AlMn [P4/mmm, no. 123], parallel spins by HSEsol => density of states within about 0.4 eV of the Fermi level 0.453 states/eV per atom, spin polarisation near the Fermi level -45.65 %, largest spin moment on one atom 3.398 μB; vs measured: AlMn (τ, P4/mmm): ordered moment 1.94 μB (for Mn)
MnFeCo20Pd2 [Amm2] by HSE06 => density of states within about 0.4 eV of the Fermi level 0.304 states/eV per atom, spin polarisation near the Fermi level -26.58 %, largest spin moment on one atom 3.658 μB
MgMnSe$_{2}$ [P4/mmm, no. 123], at a pressure of 5 GPa by LDA (remark: not the ground state) => density of states within about 0.4 eV of the Fermi level 0.468 states/eV per atom, spin polarisation near the Fermi level -30.54 %, largest spin moment on one atom 3.710 μB, magnetocrystalline anisotropy (positive for an easy axis) -0.015 meV/atom, magnetocrystalline anisotropy per volume (positive for an easy axis) -0.138 MJ/m³, orbital moment of the most magnetic element 0.033 μB
AsSe [Cmc21], at 4.5 GPa by MVS => density of states within about 0.4 eV of the Fermi level 0.272 states/eV per atom
Hf4NiP [P4/mcc] by PBEsol => density of states within about 0.4 eV of the Fermi level 0.811 states/eV per atom
AlAs [I4/mmm] by HSE06 => density of states within about 0.4 eV of the Fermi level 0.272 states/eV per atom
Pt$_{14}$TiV [Imm2, no. 44] by r2SCAN => density of states within about 0.4 eV of the Fermi level 1.163 states/eV per atom, spin polarisation near the Fermi level 16.14 %, largest spin moment on one atom 1.592 μB
Pt$_{4}$S$_{3}$Se$_{7}$V [P3m1, no. 156] by LDA => density of states within about 0.4 eV of the Fermi level 0.332 states/eV per atom, spin polarisation near the Fermi level 39.96 %, largest spin moment on one atom 1.235 μB
Rh4CuZnGa2 [P4/mmm], P4/mmm order with 100% unlike pairs by vdW-DF-C09 => density of states within about 0.4 eV of the Fermi level 0.657 states/eV per atom
Mg$_{2}$O$_{8}$Ta$_{3}$ [C2/m, no. 12], at the lattice parameters of Mg$_{2}$V$_{3}$O$_{8}$ by vdW-DF2 (remark: doubtful: a missing or small moment may come from starting with too little spin, or none) => density of states within about 0.4 eV of the Fermi level 0.257 states/eV per atom
Fe$_{2}$Mg$_{4}$NiRhSb$_{4}$ [I222, no. 23] by r2SCAN => density of states within about 0.4 eV of the Fermi level 0.414 states/eV per atom, spin polarisation near the Fermi level -9.97 %, largest spin moment on one atom 2.657 μB
Ag$_{3}$CuGe$_{8}$Hf$_{4}$ [I$\bar{4}$2m, no. 121] by PBEsol => density of states within about 0.4 eV of the Fermi level 0.366 states/eV per atom